DFT results

Calculations on the reaction Hf(MeCp)2Me(OMe) → C14H19HfO* + H* (by C-H scission; Hf(MeCp)2Me(OMe) = methoxo(methyl)bis(methylcyclopentadienyl)hafnium) at a full inhibitor layer of pyridine (bound by pyridine → C5H4N* + ½ H2; 4.7 per nm²), less one molecule per cell, on bare W(110) (1.48 nm² cell) with optB88-vdW//r2SCAN+rVV10 (remark: not checked against measurements; the reference layer relaxed to a lower form) yield a transition-state level, with the zero of energy at the separated reactants of 0.66 eV, an E_a from the adsorbed state of 1.73 eV and a shift of the transition-state energy by the inhibitor, inhibited less uninhibited surface, each at its best site of 2.90 eV.
Calculations on the reaction [C6H5S]* + HfCp(NMe2)3 → NMe2* + [C6H5S]Hf(C5H5)(NMe2)2 (HfCp(NMe2)3 = (cyclopentadienyl)tris(dimethylamido)hafnium) at a full inhibitor layer of benzenethiol (bound by PhSH + OH* → C6H5S* + H2O; 4.2 per nm²) on amorphous HfO2 with 6.7×10¹⁴ OH/cm² (1.19 nm² cell) with optB88-vdW//r2SCAN+rVV10 (remark: not checked against measurements; a higher saddle may lie on the way; from a constrained structure, not a true saddle; one patch of a glass that a learned potential made) yield a transition-state level, with the zero of energy at the separated reactants of 2.49 eV and an E_a from the adsorbed state of 3.54 eV.
With optB88-vdW//r2SCAN+rVV10, we obtain for the reaction MoF6 → MoF6* (between the inhibitors) at a full inhibitor layer of aniline (bound by aniline → C6H6N* + ½ H2; 4.5 per nm²) on bare TiN(100) (1.78 nm² cell) (remark: not checked against measurements; the top may be a constrained point on the way into the layer) a transition-state level, with the zero of energy at the separated reactants of 0.39 eV.
With r2SCAN+rVV10, we obtain for the reaction O-H* + Hf(NMe2)4 → O-Hf(NMe2)3* + HNMe2 (Hf(NMe2)4 = tetrakis(dimethylamido)hafnium) at a full inhibitor layer of butanethiol (bound by BuSH + OH* → C4H9S* + H2O; 5.2 per nm²), less one molecule per cell, on amorphous InGaZnO4 with 6.9 OH per nm² (1.16 nm² cell) (remark: not checked against measurements; a surface atom is drawn up, over an unknown barrier; an unconfirmed saddle; one patch of a glass that a learned potential made; the slab has a lower form) a transition-state level, with the zero of energy at the separated reactants of 0.73 eV, an E_a from the adsorbed state of 1.40 eV and a shift of the transition-state energy by the inhibitor, inhibited less uninhibited surface, each at its best site of 2.71 eV.
With rev-vdW-DF2 on r2SCAN+rVV10 geometries, we obtain for the reaction Si-O + H2O → Si-OH + H-O of one molecule with one Si-O bond in organosilica glass (SiCOH) with Si:CH3 = 3:2 (model composition Si27C18O45H54) (lowest found in a search over such bonds) (remark: barely checked against measurements; the glass is a bond-switching model; probably about 0.2 eV too low, to judge by coupled cluster on molecules) a relative TS energy ΔE_TS (w.r.t. the gas-phase reactant and guest-free glass) of 0.86 eV.
Calculations on the reaction [CH3O3S]* + Mo(CO)6 → [CH3O3S]Mo(CO)5* + CO at a full inhibitor layer of methanesulfonic acid (bound by MeSO3H + OH* → CH3SO3* + H2O; 3.6 per nm²) on amorphous Al2O3 with 7.2 OH per nm² (1.11 nm² cell) with rev-vdW-DF2//r2SCAN+rVV10 (remark: not checked against measurements; one patch of a glass that a learned potential made; the slab has a lower form) yield a transition-state level, with the zero of energy at the separated reactants of 1.03 eV, an E_a from the adsorbed state of 1.36 eV, a reaction energy from the separated reactants to the adsorbed products of 0.59 eV and a ΔE_r for non-interacting reactants going to non-interacting products of 0.77 eV.
With rev-vdW-DF2//r2SCAN+rVV10, we obtain for the reaction O-H* + RuO4 → O-RuO3(OH)* on 4H-SiC(0001) with each outermost Si atom capped by a single OH (0.98 nm² cell) (remark: r2SCAN+rVV10 missed its lab check on barriers; a higher saddle may lie on the way; on the hexagonally stacked one of this polytype's two terraces; the path was followed in a higher electronic state) a transition-state level, with the zero of energy at the separated reactants of 1.14 eV.
With r2SCAN+rVV10, we obtain for the reaction [C2H3O2]* + WCl5 → Cl* + [C2H3O2]WCl4 at a full inhibitor layer of acetic acid (bound by AcOH + OH* → C2H3O2* + H2O; 3.4 per nm²), less one molecule per cell, on amorphous SiO2 with 4.1×10¹⁴ OH/cm² (1.45 nm² cell) (remark: not checked against measurements; an unconfirmed saddle; one patch of a glass that a learned potential made; the slab has a lower form) a transition-state level, with the zero of energy at the separated reactants of 0.45 eV and an E_a from the adsorbed state of 1.73 eV.
With rev-vdW-DF2 on r2SCAN+rVV10 geometries, we obtain for the reaction Si-O + HCl → Si-Cl + H-O of one molecule with one Si-O bond in amorphous SiO2 with one OH group to six Si (modelled as Si36O75H6) (at one 1.61 Å bond picked for a low transition state, with the attacked Si bonded to 4 O, and the leaving O to 2 Si at an angle of 140° to the bond) (remark: barely checked against measurements; the glass is a bond-switching model; probably about 0.2 eV too low, to judge by coupled cluster on molecules; the highest of 2 saddles; a higher saddle may lie on the way) a relative TS energy ΔE_TS (w.r.t. the gas-phase reactant and guest-free glass) of 0.60 eV and a transition-state energy above the molecule's lowest state beside the bond of 1.03 eV.
Calculations on the reaction Si-N + H2 → Si-H + H-N of one molecule with one Si-N bond in a-SiBCN containing 8 at.% H (Si28B24N54C8H10 cell) (mean over 3 typical bonds) with rev-vdW-DF2 on r2SCAN+rVV10 geometries (remark: barely checked against measurements; the glass is a bond-switching model; this glass's gap and easiest reactions may be those of defects; probably about 0.2 eV too low, to judge by coupled cluster on molecules; many such bonds gave no path; at some sites the attacked bond doesn't fully break) yield a relative TS energy ΔE_TS (w.r.t. the gas-phase reactant and guest-free glass) of 2.60 eV and a transition-state energy above the molecule's lowest state beside the bond of 2.38 eV.
Calculations on the reaction Si-N + HF → Si-F + H-N of one molecule with one Si-N bond in hydrogenated amorphous silicon carbonitride (SiCN:H) with 39% H (modelled as Si36N22C28H54) (at one 1.77 Å bond picked for a low transition state, with the attacked Si bonded to 1 H and 3 N, and the leaving N to 1 H and 2 Si at angles of 114° and 126° to the bond) with rev-vdW-DF2 on r2SCAN+rVV10 geometries (remark: barely checked against measurements; the glass is a bond-switching model; probably about 0.2 eV too low, to judge by coupled cluster on molecules; the highest of 2 saddles) yield a relative TS energy ΔE_TS (w.r.t. the gas-phase reactant and guest-free glass) of -0.33 eV and a transition-state energy above the molecule's lowest state beside the bond of 0.36 eV.
With ωB97M-V//r2SCAN+rVV10, we obtain for the reaction [C4H10O3Si]H* + Ru(EtCp)2 → [C4H10O3Si]Ru(EtCp)* + EtCpH (Ru(EtCp)2 = bis(ethylcyclopentadienyl)ruthenium) at a full inhibitor layer of butyltrihydroxysilane (bound by Si(nBu)(OH)3 + NH2* → SiC4H11O3* + NH3; 3.4 per nm²), less one molecule per cell, on amorphous Si3N4 with 4.3×10¹⁴ cm⁻² NH2 and 4.3×10¹⁴ cm⁻² NH (1.16 nm² cell) (remark: not checked against measurements; its edge-sharing tetrahedra may be unusually reactive; one patch of a glass that a learned potential made; the reference layer relaxed to a lower form; the slab has a lower form) a transition-state level, with the zero of energy at the separated reactants of 1.22 eV, an E_a from the adsorbed state of 2.64 eV, a reaction energy from the separated reactants to the adsorbed products of 0.16 eV and a ΔE_r for non-interacting reactants going to non-interacting products of 1.98 eV.
With r2SCAN+rVV10, we obtain for the reaction Si-O + H2O → Si-OH + H-O of one molecule with one Si-O bond in Si30C10O55H30 supercell representing OSG (SiCOH) with 1 terminal methyl per 3 Si (mean over 3 typical bonds) (remark: barely checked against measurements; the glass is a bond-switching model; probably about 0.2 eV too low, to judge by coupled cluster on molecules; at some sites a higher saddle may lie on the way) a relative TS energy ΔE_TS (w.r.t. the gas-phase reactant and guest-free glass) of 1.38 eV and a transition-state energy above the molecule's lowest state beside the bond of 1.80 eV.
Calculations on the reaction Mo(C6H6)2 → Mo(C6H6)* + C6H6 on hydroxylated monoclinic ZrO2(-111), with 4.5 bridging OH per nm² (1.33 nm² cell) with optB88-vdW//r2SCAN+rVV10 (remark: r2SCAN+rVV10 missed its lab check on barriers; a lower path may exist; a structure isn't fully relaxed; from a constrained structure, not a true saddle) yield a transition-state level, with the zero of energy at the separated reactants of 1.18 eV.
Calculations on the reaction [C2H2N3]H* + HfCl4 → [C2H2N3]HfCl3* + HCl at a full inhibitor layer of 1,2,4-triazole (bound by triazole → C2H3N3*; 3.8 per nm²) on bare Ru(0001) (1.57 nm² cell) with optB88-vdW//r2SCAN+rVV10 (remark: not checked against measurements; from a constrained structure, not a true saddle; the true top may be higher) yield a transition-state level, with the zero of energy at the separated reactants of -0.69 eV and an E_a from the adsorbed state of 1.65 eV.
With optB88-vdW//r2SCAN+rVV10, we obtain for the reaction Mo(cht)(CO)3 → Mo(cht)(CO)2* + CO* (Mo(cht)(CO)3 = tricarbonyl(cycloheptatriene)molybdenum) at a full inhibitor layer of trimethoxy(propyl)silane (bound by Si(nPr)(OMe)3 → SiC5H13O2* + CH2O* + ½ H2; 2.0 per nm²), less one molecule per cell, on bare Mo(110) (1.54 nm² cell) (remark: not checked against measurements; a spectator ligand has slipped on or left its metal; an unconfirmed saddle; the inhibitors move aside, over an unknown barrier) a transition-state level, with the zero of energy at the separated reactants of -5.25 eV and a shift of the transition-state energy by the inhibitor, inhibited less uninhibited surface, each at its best site of -0.60 eV.